Simulation summary

* As4 S4 (C2/c), interstitial hydrogen atom: the study of a defect in DD-RSH-CAM (with r²SCAN+rVV10's lattice and size correction) E_A − E_VBM of the defect (DD-RSH-CAM) 1.52 eV, min(E_T − E_V, E_C − E_T) for the deepest defect level in DD-RSH-CAM 1.45 eV, interstitial H donor level below the CBM (DD-RSH-CAM) 1.48 eV, formation energy of interstitial H⁺ with the Fermi level at the valence band maximum (DD-RSH-CAM, H₂ gas reference) 0.24 eV
* Ac1 Ge2 (P6/mmm): DFT (r2SCAN) E_f -0.7 eV atom⁻¹
* Ba2 Pd1 Sn1(001) (Pmmn): DFT (r2SCAN) γ_surf 0.3 J/m2
* Br1 Ge1 H2 Si4 (C2/m): hybrid DFT (HSE06) theoretical direct band gap 2.12 eV, theoretical energy gap including spin-orbit interaction 1.93 eV
* As1 Ge1 Hf2 Ir1 Lu1 (Pmmn): DFT (r2SCAN) E_f -1.1 eV atom⁻¹
* Cu3 P1 Se4(110) (Pmn2₁): DFT (r2SCAN) ionization energy 4.8 eV
* F8 Ni1 Sn1 (Imm2): hybrid DFT (HSE06) theoretical energy gap 2.5 eV
* La1 Na3 O3 (R3̄): r²SCAN+rVV10 net magnetic moment μ 0.0 μB per atom